Simulation summary

InGeAsO6(100) (P42nm) was studied in r2SCAN+rVV10 (remark: a learned potential puts a cut that couldn't be used 0.10 J/m² lower), where its EA (semi-local DFT) equals 6.77 eV and its semilocal ionisation potential IP = E_vac − E_V equals 7.99 eV. Within r2SCAN+rVV10, the (0001) surface of Mg2Ga4O2S5Cl2 (P3m1) (remark: from the mean of two unlike faces; the crystal distorts in a learned potential) is found to have an EA (semi-local DFT) of 5.20 eV and a semilocal ionisation potential IP = E_vac − E_V of 7.04 eV. Mo2WTa2O14(001) (P-1) was studied in r2SCAN+rVV10, where its EA (semi-local DFT) equals 6.41 eV and its semilocal ionisation potential IP = E_vac − E_V equals 8.97 eV. TaErCa2O6(001) (P21/c) was studied in r²SCAN (remark: from the mean of two faces 1.2 eV apart; about 1.1 eV more on a face of like energy; 4f levels left out), where its EA (semi-local DFT) equals 1.05 eV and its semilocal ionisation potential IP = E_vac − E_V equals 5.70 eV. Na4B3H12Br(100) (P2/c) was studied in r2SCAN+rVV10, where its EA (semi-local DFT) equals 0.65 eV and its semilocal ionisation potential IP = E_vac − E_V equals 6.99 eV. Within r2SCAN+rVV10, Al2Os3Ru3MgSi7(010) (P-1) is found to have an EA (semi-local DFT) of 4.21 eV and a semilocal ionisation potential IP = E_vac − E_V of 4.47 eV. Cu3La3Sb4(110) (I-43d) was studied in r2SCAN+rVV10 (remark: about 1.0 eV more on a face of like energy), where its EA (semi-local DFT) equals 3.20 eV and its semilocal ionisation potential IP = E_vac − E_V equals 3.60 eV. Within r2SCAN+rVV10, IrScO4(100) (P21/c) is found to have an EA (semi-local DFT) of 5.23 eV and a semilocal ionisation potential IP = E_vac − E_V of 5.47 eV. LuCs3H6(132) (I4/m) was studied in r²SCAN, where its EA (semi-local DFT) equals 1.64 eV and its semilocal ionisation potential IP = E_vac − E_V equals 4.83 eV. HoNaGe2Te4(21-3) (Pm) was studied in r2SCAN+rVV10 (remark: from the mean of two faces 1.1 eV apart; a learned potential puts a cut that couldn't be used 0.08 J/m² lower; 4f levels left out), where its EA (semi-local DFT) equals 3.53 eV and its semilocal ionisation potential IP = E_vac − E_V equals 4.50 eV. Within r2SCAN+rVV10, Ga2SrBr6(0001) (R3) is found to have an EA (semi-local DFT) of 3.41 eV and a semilocal ionisation potential IP = E_vac − E_V of 6.92 eV. Within r²SCAN, Al5Mg2Ba2LiN8(01-1) (P-1) (remark: about 1.1 eV more on a face of like energy) is found to have an EA (semi-local DFT) of -0.29 eV and a semilocal ionisation potential IP = E_vac − E_V of 2.34 eV. The (100) surface of Ta2O5 (C2) was studied in r2SCAN+rVV10 (remark: the crystal distorts in a learned potential), where its EA (semi-local DFT) equals 7.11 eV and its semilocal ionisation potential IP = E_vac − E_V equals 9.91 eV. Measurements on Ta2O5 (phase not stated) find an electron affinity of 3.3 eV. Within r²SCAN, the (310) surface of La2SiO5 (Cmc21) is found to have an EA (semi-local DFT) of 1.01 eV and a semilocal ionisation potential IP = E_vac − E_V of 5.37 eV. Within r2SCAN+rVV10, Ga7Zn4O4N7HF(010) (Pmn21) is found to have an EA (semi-local DFT) of 5.85 eV and a semilocal ionisation potential IP = E_vac − E_V of 7.41 eV. pyrochlore Ru2In2O7(110) was studied in r2SCAN+rVV10 (remark: a learned potential puts a cut that couldn't be used 0.33 J/m² lower; the crystal distorts in a learned potential), where its EA (semi-local DFT) equals 5.09 eV and its semilocal ionisation potential IP = E_vac − E_V equals 5.32 eV. BeCd4S5(132) (I-4) was studied in r2SCAN+rVV10, where its EA (semi-local DFT) equals 4.38 eV and its semilocal ionisation potential IP = E_vac − E_V equals 6.40 eV. Hf2Tm2O7(1-10) (P1) was studied in r²SCAN (remark: a learned potential puts a cut that couldn't be used 0.25 J/m² lower; 4f levels left out), where its EA (semi-local DFT) equals 0.88 eV and its semilocal ionisation potential IP = E_vac − E_V equals 5.89 eV. The (001) surface of RaBaCuScO3Te (P4/nmm) was studied in r2SCAN+rVV10 (remark: about 1.0 eV more on a face of like energy), where its EA (semi-local DFT) equals 0.64 eV and its semilocal ionisation potential IP = E_vac − E_V equals 2.04 eV. MoWS4(100) (Amm2) was studied in r2SCAN+rVV10, where its EA (semi-local DFT) equals 4.38 eV and its semilocal ionisation potential IP = E_vac − E_V equals 5.42 eV. Within r2SCAN+rVV10, Al2CuLiSe4(101) (P2221) (remark: from the mean of two faces 0.9 eV apart; about 0.4 eV more on a face of like energy) is found to have an EA (semi-local DFT) of 3.13 eV and a semilocal ionisation potential IP = E_vac − E_V of 5.23 eV. TeSe2O6(001) (P21/c) was studied in r²SCAN (remark: the crystal distorts in a learned potential), where its EA (semi-local DFT) equals 3.85 eV and its semilocal ionisation potential IP = E_vac − E_V equals 6.11 eV. W2KO4F5(001) (C2/c) was studied in r2SCAN+rVV10, where its EA (semi-local DFT) equals 6.02 eV and its semilocal ionisation potential IP = E_vac − E_V equals 9.34 eV. The (010) surface of RbKLiAlAs2 (Cmce) was studied in r2SCAN+rVV10, where its EA (semi-local DFT) equals -0.25 eV and its semilocal ionisation potential IP = E_vac − E_V equals 1.73 eV. Li4KCsSe2S(100) (C2/m) was studied in r²SCAN, where its EA (semi-local DFT) equals -0.65 eV and its semilocal ionisation potential IP = E_vac − E_V equals 2.25 eV. Within r2SCAN+rVV10, SrSiO3(001) (P212121) is found to have an EA (semi-local DFT) of 0.62 eV and a semilocal ionisation potential IP = E_vac − E_V of 6.05 eV. TiI4O12(001) (P-1) was studied in r2SCAN+rVV10, where its EA (semi-local DFT) equals 5.18 eV and its semilocal ionisation potential IP = E_vac − E_V equals 7.95 eV. SnTiPbO6(010) (Pca21) was studied in r2SCAN+rVV10 (remark: about 0.8 eV less on a face of like energy), where its EA (semi-local DFT) equals 6.38 eV and its semilocal ionisation potential IP = E_vac − E_V equals 8.10 eV. Within r2SCAN+rVV10, BaH2S4(100) (P21) is found to have an EA (semi-local DFT) of 3.27 eV and a semilocal ionisation potential IP = E_vac − E_V of 4.92 eV. Within r2SCAN+rVV10, In7TlP8S32(100) (P2) is found to have an EA (semi-local DFT) of 4.58 eV and a semilocal ionisation potential IP = E_vac − E_V of 6.79 eV. Within r2SCAN+rVV10, In4CuSbF20(001) (P-1) is found to have an EA (semi-local DFT) of 9.54 eV and a semilocal ionisation potential IP = E_vac − E_V of 11.14 eV. Be(HCO3)2(100) (C2/c) was studied in r2SCAN+rVV10, where its EA (semi-local DFT) equals 1.73 eV and its semilocal ionisation potential IP = E_vac − E_V equals 8.14 eV.